Calculated properties

crystal  space group  case  theory  remark  computed band gap [eV]
SnSeTe  C2/m, #12  biaxially strained by -1% in the (100) plane  HSE06 hybrid DFT  -  0.00
TaSc2C2  C2/c, #15  biaxially strained by -2% in the (001) plane  HSE06 hybrid DFT  -  0.00
WMnPb2O6  C2/m, #12  spin spiral with a rotation angle of 120°  DFT (PBEsol)  doubtful: the gap is so narrow that the bands may be crossed or inverted  0.11
SnGa2Rh2  P-3m1, #164  -  HISS  -  0.00
ordered Rb0.5Cs0.5ScS2  P-6m2, #187  -  DD-RSH-CAM  -  3.28
Pd2NiLa3Mg3  P-62m, #189  -  HSE06 hybrid DFT  -  0.00
ordered Hf0.5Zr1.5MoSi2  Amm2, #38  biaxially strained by -1% in the (001) plane  rMS-RPBEl  -  0.00
Al5NiCo  R3m, #160  -  PBEsol+DMFT  -  0.00